- clean platinum (111) surface, reaction C2H3O2* → CH3* + CO2 at a full inhibitor layer of acetic acid (bound by AcOH → C2H3O2* + ½ H2; 7.2 per nm²), slab cell with a surface area of 1.67 nm²: transition-state theory on rev-vdW-DF2//r2SCAN+rVV10 (remark: r2SCAN+rVV10 missed its lab check on layers' densities and losses; a higher saddle may lie on the way; faster ways of decomposing weren't searched) log10 of the net rate per site in s⁻¹ at 150 °C, ignoring competing reactions -14.8, log10 of the net rate per site in s⁻¹ at 250 °C, ignoring competing reactions -9.4, log10 of the net rate per site in s⁻¹ at 350 °C, ignoring competing reactions -5.8, log10 of the net rate per site in s⁻¹ at 450 °C, ignoring competing reactions -3.1